Crystal, Symmetry, System, Theory, Lowest optical phonon frequency at Γ (imaginary shown as negative) [cm^-1]
ZrBeSi, P63/mmc, -1.5% biaxial strain in the (10-10) plane, PBEsol, 189.1
CdHgCl₄, C2/m, -, PET-OMAD-S+D3(BJ) (machine-learned potential), 33.52